Calculated properties

cubic MgHfRuPt in #216 | r2SCAN meta-GGA | formation energy: -0.82 eV per atom
cubic Tl4CdU3O12 in #229 | r2SCAN meta-GGA | formation energy: -2.40 eV per atom